crystal	case	method	remark	net s spin on the atom (in its PAW sphere) [electrons]	net p spin on the atom (in its PAW sphere) [electrons]
amorphous InGaZnO4 of low density (5.24 g/cm³)	O atom (neighbours Ga at 1.83 Å (which has 4 O), In at 2.18 Å (5 O), In at 2.19 Å (5 O); 2.42 Å from the defect) at interstitial H (charge 0; as H on metal; nearest metals In at 2.3 Å, Ga at 3.1 Å, In at 3.1 Å, Zn at 3.2 Å and In at 3.2 Å)	r2SCAN meta-GGA	a learned potential made the glass; this form is never the stable one in HSE06	0.003	0.085